{"compound": "hydroxylated α-cristobalite SiO₂(101) (single silanols, 4.9 OH/nm²)", "system": "band of the twist of SiH2 bonded to N and O (one mode per cell) at the reacting site after the step O-SiMe3* + SiH2(NEt2)2 → O-SiH2(NEt2)* + SiMe3(NEt2) (earlier: SiMe3(NMe2) binds at O-H and loses NMe2 as HNMe2), simulation cell of 1.6 nm²", "method": "rev-vdW-DF2", "remark": "not checked against measurements; the product may have lower forms", "per-cell infrared absorption intensity for light polarized normal to the surface [km/mol]": 2.2}
{"compound": "β-Si₃N₄(0001) surface terminated with 6.0 NH₂ and 6.0 NH per nm²", "system": "band of the skeletal bend at C bonded to three C and Hf (mixed with the skeletal bend at CH bonded to two C and Hf; the higher in wavenumber of 2 such; 3 modes per cell) at the reacting site after the step N-H* + Hf(MeCp)2Me(OMe) → N-Hf(MeCp)2(OMe)* + CH4, simulation cell of 1.5 nm²", "method": "r2SCAN+rVV10", "remark": "not checked against measurements; the product may have lower forms", "per-cell infrared absorption intensity for light polarized normal to the surface [km/mol]": 3.0}
{"compound": "OH-terminated amorphous InGaZnO₄ (6.9 OH nm⁻²)", "system": "band of the O-H stretch of hydrogen-bonded OH bonded to Ga and In (one mode per cell) at the reacting site after the step O-H* + O-SiH2(NEt2)* → (O)2SiH2* + HNEt2 (earlier: SiH2(NEt2)2 binds at O-H and loses NEt2 as HNEt2), simulation cell of 1.2 nm²", "method": "r2SCAN+rVV10", "remark": "not checked against measurements; one small patch, and a learned potential made the glass; the product may have lower forms", "per-cell infrared absorption intensity for light polarized normal to the surface [km/mol]": 11}
{"compound": "clean Si(111)-2 × 2 bearing adatoms", "system": "band of the antisymmetric deformation of BH3 bonded to Si (2 modes per cell) at the reacting site after the step B2H6(g) → BH3* + BH3(g) (at an adatom and the nearest rest atom (bare Si and bare Si)), simulation cell of 1.5 nm²", "method": "r2SCAN+rVV10", "remark": "not checked against measurements; the product may have lower forms", "per-cell infrared absorption intensity for light polarized normal to the surface [km/mol]": 0.0}